First-principles data

When a substitutional Al impurity at the Si site in 3C-silicon carbide (F-43m) (1 of 27 replaced) is calculated with hybrid DFT (HSE06) (remark: doubtful), the total spin moment m_s of the cell is 0.249 Bohr magnetons and the largest on-site spin moment is 0.022 Bohr magnetons.

When a substitutional Ga impurity at the Si site in ordered Ge₀.₅Si₀.₅O₂ (I-4) (1 of 5 replaced) is calculated with DFT (LDA), the total spin moment m_s of the cell is 1 Bohr magnetons and the largest on-site spin moment is 0.124 Bohr magnetons.

We ran r2SCAN+D4 on a substitutional Sb impurity at the Mg site (site 2 of 2) in ordered Mg₀.₄Zn₀.₆S (R3m) (1 of 8 replaced) and found that its total spin moment m_s of the cell is 1 Bohr magnetons and its largest on-site spin moment is 0.234 Bohr magnetons.

We ran PBEsol+D3 on a neutral P vacancy (next to 1 Al and 3 Ga) in ordered Ga₀.₅Al₀.₅P (R3m) (32-atom supercell) (remark: doubtful) and found that its total spin moment m_s of the cell is 0.104 Bohr magnetons and its largest on-site spin moment is 0.007 Bohr magnetons.